Task: estimate the r²SCAN-L result for substitutional W on the Ti site (site 2 of 3) in Al9Mo3Ti4 (space group P4/mmm) (1 in 8) (remark: doubtful: it includes the strain energy of another functional's geometry).
Answer: substitution energy 1.10 eV

Task: estimate the PET-OMat-S (machine-learned potential) result for substitutional Bi on the Pb site in PbCaBa (space group Pnma) (1 in 8).
Answer: substitution energy -0.65 eV

Task: estimate the GGA-PBEsol result for substitutional Cu on the Si site in silicon dioxide (space group P6_322) (1 in 12).
Answer: substitution energy 10.58 eV

Task: estimate the r²SCAN result for substitutional P on the O site (site 7 of 8) in Nb3AgO8 (space group Cm) (1 in 24).
Answer: substitution energy 6.06 eV

Task: estimate the HSE result for substitutional Ga on the As site (3-fold site) in arsenic selenide (space group C2/m) (1 in 12) (remark: doubtful: it includes the strain energy of another functional's geometry).
Answer: substitution energy -0.88 eV

Task: estimate the r²SCAN+SOC result for Bi substituting for Se in BaAg2SiSe2Te2 (space group C2) (1 in 8) (remark: doubtful: it includes the strain energy of another functional's geometry).
Answer: substitution energy 2.12 eV

Task: estimate the GGA-PBEsol result for substitutional Pb on the Sn site in Sn2Na3F6Cl (space group R-3c) (1 in 4).
Answer: substitution energy 0.19 eV

Q: What does HSE06+D3(BJ) give for Cl substituting for S (next to 1 Hf and 2 Ta) in HfTa2Pt2S10 (space group P-1) (1 in 20) (remark: doubtful: the cell isn't fully relaxed)?
A: The substitution energy is -0.44 eV.

Task: estimate the MACE-MPA-0 (machine-learned potential) result for P substituting for C in FeAg3C6N6 (space group P-31m) (1 in 12).
Answer: substitution energy 0.23 eV

Q: What does r²SCAN+D3(BJ) give for substitutional Si on the In site in InPS2Se2 (space group P1) (1 in 6)?
A: The substitution energy is 1.83 eV.

Task: estimate the r²SCAN result for Rh substituting for Ga (site 2 of 2) in CaGa4O7 (space group C2/c) (1 in 8).
Answer: substitution energy 5.58 eV

Task: estimate the r²SCAN+SOC result for substitutional Ag on the Cd site in Bi2Cd (space group I4_122) (1 in 8) (remark: doubtful: it includes the strain energy of another functional's geometry).
Answer: substitution energy 0.54 eV

Task: estimate the r²SCAN+SOC result for substitutional Te on the P site (next to 2 P) in HgP2 (space group P4_32_12) (1 in 32) (remark: doubtful: it includes the strain energy of another functional's geometry).
Answer: substitution energy 1.41 eV

Task: estimate the r²SCAN+D3(BJ) result for substitutional P on the Se site in CrTa2S5Se (space group Cm) (1 in 4).
Answer: substitution energy 1.49 eV

Q: What does r²SCAN+D3(BJ) give for Sb substituting for Se (site 4 of 4) in TaW3S4Se4 (space group Cm) (1 in 8)?
A: The substitution energy is 2.22 eV.

Task: estimate the PET-OMat-S (machine-learned potential) result for substitutional Al on the Zr site in dizirconium silicide (space group I4/mcm) (1 in 16).
Answer: substitution energy 1.05 eV